Task: estimate the PBE result for the (110) surface plane of V<sub>2</sub>N (space group I4<sub>1</sub>/amd, no. 141) (4.2 Å film).
Answer: work function Φ 3.67 eV

Task: estimate the PBE result for F substituting for O in CaSeO4 (space group I41/a) (1 in 16) (remark: doubtful: it includes the strain energy of another functional's geometry).
Answer: substitution energy E<sub>sub</sub> -0.89 eV